r²SCAN+rVV10 gives SbEt3 adsorbed on hydroxylated α-Al2O3(0001), with 15.3 bridging OH per nm² (molecular adsorbate, areal density 0.73 nm⁻²) (remark: not checked against measurements) an adsorption energy (negative if bound) of -0.71 eV.

ωB97X-D3(BJ) predicts that the transition state of the gas-phase protolysis Ni(tmeda)Cl2 + HCOOH → Ni(tmeda)(HCOO)Cl + HCl (triplet path; tmeda: tetramethylethylenediamine) has a magnitude of the imaginary frequency of 88 cm-1, a total Hirshfeld charge on the first reactant's atoms of 0.23 e and a net spin population on the first reactant's atoms of 1.95.

RPBE gives Si (Fd-3m) (fully relaxed (001)[110] shear deformation) a true shear stress (at 21% shear strain) of 13.0 GPa, a true shear stress (at 24.5% shear strain) of 14.1 GPa, a true shear stress (at 26.8% shear strain) of 14.3 GPa, a true shear stress (at 28% shear strain) of 14.2 GPa, a true shear stress (at 29.8% shear strain) of 13.8 GPa and a true shear stress (at 31.5% shear strain) of 13.0 GPa.

PBEsol ΔSCF on r²SCAN+rVV10 geometries predicts that a C atom (in C5H13O2Si; bonded to 3 H and O; one of 2 alike) of the adsorbed product of the step O-H* + Si(nPr)(OMe)3 → O-Si(nPr)(OMe)2* + MeOH on amorphous SiO2 with 4.1 OH per nm² (coverage 0.69 per nm²) (remark: not checked against measurements; one small patch, and a learned potential made the glass; the surface is metastable, as it has a lower form; the product may have lower forms) has a core-level C 1s binding-energy shift (relative to C bonded to 3 H and O in gaseous Si(nPr)(OMe)3) of 0.19 eV.

DFT-r2SCAN predicts that N on O's site in amorphous Ga-Zn oxide (Ga:Zn = 1:5) (at an O site originally bonded to Ga at 1.84 Å, Zn at 1.96 Å, Zn at 2.06 Å, Zn at 2.15 Å) (remark: a learned potential made the glass; not checked against measurements, and a related check on crystals missed; a single hole may be bound too weakly; one site in one model) has an effective correlation energy U of 0.25 eV.

rev-vdW-DF2 predicts that the reaction 11/2 [Al(N(CH3)2)3]2(g) + RuF5(g) → RuAl6(s) + 5 Al(N(CH3)2)2F(g) + 23/2 HN(CH3)2(g) + 23/2 CH3NCH2(g) (remark: this method missed its lab check, putting depositions too far uphill) has an electronic reaction energy of 16.45 eV, a reaction free energy with each gas at 1 bar (200 °C) of -3.05 eV, a reaction free energy with each gas at 1 bar (300 °C) of -6.80 eV and a reaction free energy with each gas at 1 bar (400 °C) of -10.53 eV.

PBE0-D3(BJ)//ωB97X-D3(BJ) predicts that the gas-phase dissociative electron attachment e⁻ + InHMeCl → InMeCl⁻ + H (remark: not checked against measurements) has a thermochemical threshold energy at 0 K of 0.75 eV.

rev-vdW-DF2 on r²SCAN+rVV10 geometries predicts that single Nb atom on free-standing ML 1H-MoSe<sub>2</sub> with a pair of nearest-neighbour vacant Se columns (remark: the same calculation in r2SCAN+rVV10 missed its lab check) has a binding energy (at its deepest site, against the free atom, positive if bound) of 6.98 eV, an energy relative to the free atom (at the transition state for passing through) of -6.25 eV, an energy relative to an adatom on the pristine sheet (at its deepest site) of -4.52 eV and an energy relative to an adatom on the pristine sheet (at the transition state for passing through) of -3.79 eV.

r²SCAN+rVV10 predicts that the reaction Si-O + H2O → Si-OH + H-O of one molecule with one Si-O bond in amorphous SiOₓ with x = 1.75 (modelled as Si40O70) (at one 1.63 Å bond picked for a low transition state, with the attacked Si bonded to 4 O, and the leaving O to 2 Si at an angle of 137° to the bond) (remark: this method missed its lab check on reaction energies; the glass is a bond-switching model) has a free energy of reaction (each gas at 1 bar, 25 °C) of 0.14 eV, a free energy of reaction (each gas at 1 bar, 400 °C) of 0.72 eV and a free energy of reaction (each gas at 1 bar, 900 °C) of 1.44 eV.

r²SCAN+rVV10 predicts that Pt on Au(111) in pseudomorphic registry (3-monolayer film) has a work function of 5.67 eV, a shortest distance from the first layer to substrate Au of 2.82 Å, a Bader charge per atom of the first layer of -0.02 e, a magnitude of the top layer's Hirshfeld spin moment per atom of 0.39 μB and a top layer's d-band centre relative to the Fermi level of -2.15 eV.

transition-state theory on r²SCAN+rVV10 predicts that MoCl5 adsorbed on a full inhibitor layer of ethanol (bound by EtOH → C2H5O* + ½ H2; 4.2 per nm²), less one molecule per cell, on clean (111) surface of platinum (1.67 nm² of surface per supercell) (remark: not checked against measurements; with estimated vibrations) has a Arrhenius activation energy of molecular desorption (400 °C) of 1.78 eV, a log10 of the prefactor of molecular desorption in s⁻¹ (400 °C) of 18.2, a log10 of the rate constant of molecular desorption in s⁻¹ (250 °C) of 1.0, a log10 of the rate constant of molecular desorption in s⁻¹ (400 °C) of 4.8 and a log10 of the rate constant of molecular desorption in s⁻¹ (550 °C) of 7.3.

PBEsol on HSE06 geometries gives a Fe<sub>Ga</sub> center in wurtzite GaN (P6<sub>3</sub>mc) (charge 0, spin 5/2, about C3v symmetry, nucleus: Ga with 4 N at 1.95 Å, 3.18 Å from the atom with the most spin, mean of 3 alike) a quadrupole coupling eQVzz/h of ⁶⁹Ga of 2.53 MHz and a net spin on the atom (in its Voronoi cell) of 0.013 electrons.

optB88-vdW//rev-vdW-DF2 predicts that *CH<sub>3</sub>NHCHCH<sub>2</sub> → *CH<sub>3</sub>NHCCH<sub>2</sub> + *H over Ru(0001) (remark: the same calculation in rev-vdW-DF2 missed its lab check) has an activation barrier from the adsorbed reactant of 0.36 eV and an energy of the transition state relative to the gas-phase reactant of -1.61 eV.

DFT-r2SCAN gives the Cl_Cu + N_i defect complex in Cu (Fm-3m) (108-site cell, d<sub>pair</sub> = 3.84 Å, 1 host neighbor in common, CN(N–Cu) = 6) a shortest N-Cu distance of 1.90 Å.

DD-PBE0 predicts that substitutional F on the O site in amorphous Ga-Zn-O (Ga:Zn = 1:1) (O site originally coordinated by two Ga at 1.83 and 1.84 Å and one Zn at 1.98 Å) (remark: a learned potential made the glass; not checked against measurements; one site in one model) has a reaction energy of filling the O vacancy (negative if favourable) (from ½F2, charge 0 when empty and +1 when filled, Fermi level at the conduction band minimum) of -3.18 eV and a reaction energy of filling the O vacancy (negative if favourable) (from ½F2, charge +2 when empty and +1 when filled, Fermi level at the conduction band minimum) of -6.21 eV.

r²SCAN-D4/SMD//B3LYP-D4 gives the aqueous cleavage of the Si-N bond of Si(NH2)3-NHCH3 (a cluster model of SiCN) by acid hydrolysis with H3O⁺ (3 further explicit waters, etchant at 1 mol/L, associative path) (remark: this method missed its lab check; the change with temperature is unreliable; probably overstates the barrier, as another protonated group would leave first; ωB97M-V's Si-N barriers are far below those from measured etch rates) a log10 of the Eyring rate per bond in s⁻¹ (80 °C, 1 mol/L of etchant) of 6.6 and a log10 of the Eyring rate per bond in s⁻¹ (160 °C, 1 mol/L of etchant) of 8.0.

PBEsol + Boltzmann transport with a constant mean free path predicts that Lu<sub>4</sub>B<sub>3</sub>C<sub>4</sub> (P-1) (r²SCAN geometry, a < b < c setting) (remark: the same calculation in r2SCAN missed its lab check; the mean Hall coefficient's sign depends on the scattering that is assumed; so anisotropic that a polycrystal's value can lie far from the mean) has an apparent carrier density from the size of the mean Hall coefficient at 295 K of 3.84 ×10²² cm⁻³ and a Hall mobility at 295 K per nm of mean free path of 0.686 cm²/(V s).

r²SCAN+rVV10 on rescaled rev-vdW-DF2 geometries gives Br in place of one Rh atom 0.5 Å below the Si-terminated MnP-type RhSi(011) surface (axes b < a < c, Br relaxes off the site) (remark: the same calculation in rev-vdW-DF2 missed its lab check on pure metals; metastable, as the impurity lies lower away from the site) a substitution energy (Br taken from gaseous HBr minus ½ H2, Rh returned to solid Rh) of 1.02 eV.

HSE06 ΔSCF predicts that a Hf atom (bonded to 6 O at 2.08 to 2.76 Å and 1 Al at 3.09 Å; 2.1 Å from the defect's centre; 0.4 Å into the amorphous HfO2 from the interface) at an O vacancy (charge -2; 0.5 Å into the amorphous Al2O3 from the interface) in a stack of all-amorphous HfO<sub>2</sub>-on-Al<sub>2</sub>O<sub>3</sub> stack (remark: atoms' shifts narrowly missed their lab check; one small model of the interface; the frozen core made Hf's shifts 21% too large in test molecules) has a core-level Hf 4f binding-energy shift (relative to the mean line inside the amorphous HfO2 without the defect) of -1.48 eV.

r²SCAN+rVV10 gives a capacitor stack at 0 V (film: wurtzite GaN (0001), both electrodes: B-terminated ZrB<sub>2</sub> (0001)) (8 cation planes thick, AlB2-type ZrB2 strained to fit the film, abrupt single-domain model, at the interface that the polarization points away from) (remark: not checked against measurements) a distance from the film's outermost cations to the electrode's first plane of 2.46 Å, a buckling of the electrode's first plane of 0.44 Å, a Bader charge of the nearer half of the electrode of 6.02 e/nm², a mean Bader charge of the film's outermost N of -1.73 e and a greatest height of the film's N beyond its outermost cations of 0.65 Å.

rev-vdW-DF2 with spin-orbit coupling predicts that a 5-layer stack of WS2 in AbA CaC BcB AbA BaB stacking (stacking sequence read from the bottom up, capital letters denote anions) (remark: not checked against measurements) has a valence band maximum relative to the vacuum above (at Γ) of -5.266 eV, a share of the valence band maximum on layer 1 from the bottom of 17 %, a share of the valence band maximum on layer 2 from the bottom of 45 %, a share of the valence band maximum on layer 3 from the bottom of 29 %, a share of the valence band maximum on layer 4 from the bottom of 8 % and a share of the valence band maximum on layer 5 from the bottom of 1 %.

r²SCAN+rVV10//rev-vdW-DF2 gives SiHN(C(CH<sub>3</sub>)(NCH(CH<sub>3</sub>)<sub>2</sub>))(CH(CH<sub>3</sub>)<sub>2</sub>)* → iPr-amd* + SiH* on the Ni-terminated δ-Ni<sub>2</sub>Si(100) surface (axes b < a < c) (iPr-amd: N,N'-diisopropylacetamidinate) (remark: not checked against measurements) a reaction energy (each species adsorbed separately) of 0.26 eV.

ωB97M-V//r²SCAN+rVV10 gives the reaction OH* + EtSH → SEt* + H2O (surface group's replacement) on hydroxyl-terminated hexagonal La<sub>2</sub>O<sub>3</sub>(0001) with a surface OH density of 10.0 nm⁻² (slab model with a 1.20 nm² lateral cell) (remark: not checked against measurements; a barrierless path may exist; a higher saddle may lie on the way; a lower path may exist; the product isn't quite the equation's; the saddle covers only a later part of the step) an activation barrier (from an intermediate) of 0.03 eV, a transition-state energy (relative to the separated reactants) of -0.76 eV, a reverse barrier (from an intermediate) of 0.11 eV and an overall barrier (largest rise from any state to a later one, desorption included) of 0.54 eV.

CCSD(T)//ωB97X-D3(BJ) gives the gas-phase dissociative electron attachment e⁻ + SnMe3(vinyl) → SnMe3 + C2H3⁻ (remark: not checked against measurements) a thermochemical threshold energy at 0 K of 2.70 eV.

PW6B95-D3(BJ)//ωB97X-D3(BJ) predicts that the reactant complex of the gas-phase abstraction SnCl4 + SiH3 → SnCl3 + SiH3Cl (doublet) (remark: not checked against measurements) has an enthalpy at 298 K relative to the separated reactants of -19.0 kJ/mol.

r²SCAN+rVV10 gives P42/nmc tetragonal Hf<sub>0.5</sub>Zr<sub>0.5</sub>O<sub>2</sub> containing 6.25% gallium and 6.25% tantalum on the metal sites (fully relaxed Hf<sub>14</sub>Zr<sub>14</sub>Ga<sub>2</sub>Ta<sub>2</sub>O<sub>64</sub> supercell, one special quasi-random structure) (remark: the tetragonal cell is distorted, and is tetragonal only on average) a mean Bader charge of Ga of 2.00 e, a mean Bader charge of Hf of 2.73 e, a mean Bader charge of Zr of 2.69 e, a mean Bader charge of Ta of 3.04 e and a mean Bader charge of O of -1.35 e.

PBEsol on r²SCAN geometries gives the midpoint of the slip by 1/2[1-11] on (110) in a random bcc W0.5Ta0.5 alloy (without segregation) (remark: not checked against measurements) a generalized stacking fault energy of 1360 mJ/m².

ωB97M-V/C-PCM//B3LYP-D4 predicts that aqueous Ge–H oxidation of Ge, modeled by the cluster Ge(GeH<sub>3</sub>)(OH)<sub>2</sub>-H, with HO<sub>2</sub>⁻ as the oxidizing agent (3 additional explicit water molecules, 1 M etchant, stepwise oxidation) (remark: this method missed its lab check; probably too high, as this functional overestimates saddles with a long O-O bond; ωB97M-V's barriers for Ge and SiGe are far above those from measured etch rates) has a Gibbs energy barrier at 25 °C (largest rise from the reactants or any minimum reached first) of 94.5 kJ/mol and a log10 of the Eyring rate per bond in s⁻¹ (25 °C, 1 mol/L of etchant) of -3.8.

rev-vdW-DF2//r²SCAN+rVV10 predicts that the reaction Zr* + F* + SiCl4(g) → ZrCl* + SiFCl3(g) at a top Zr atom (originally bonded to already come out onto the surface, 6.4 Å from its site, and has 6 F) on fluorinated monoclinic ZrO2(-111), with 18.0 F per nm² (in a rebuilt form of the surface, 1.33 nm² cell) (remark: not checked against measurements; the surface has many rebuilt forms, and lower ones may exist; the surface is metastable, as it has a lower form) has a reaction energy of the ligand's uptake of -0.22 eV.

ωB97X-D3(BJ) predicts that gaseous RhHCl2(CO) has a dipole moment of 1.12 D.

scalar-relativistic PBE0 gives an isolated Ru⁰–Hg⁰ atom pair (lowest potential curve found, separated-atom asymptote set to zero) (remark: not checked against measurements) an interaction energy (1.5 Å apart) of 33.92 eV, an interaction energy (1.6 Å apart) of 22.68 eV, an interaction energy (1.8 Å apart) of 9.652 eV, an interaction energy (2 Å apart) of 3.762 eV, an interaction energy (2.2 Å apart) of 1.332 eV and an interaction energy (2.4 Å apart) of 0.198 eV.

LAK on r²SCAN geometries predicts that an O atom (bonded to 3 In; 3.58 Å from the defect) at interstitial H (charge -1; as H on metal; nearest metals Zn at 1.7 Å, In at 2.1 Å, Zn at 2.9 Å, In at 2.9 Å and Ga at 3.3 Å) in low-density a-InGaZnO<sub>4</sub> model with ρ = 4.75 g·cm⁻³ (remark: such values missed their lab check; a learned potential made the glass; usually not the lowest form at this charge) has a quadrupole coupling C_Q of ¹⁷O of 4.06 MHz.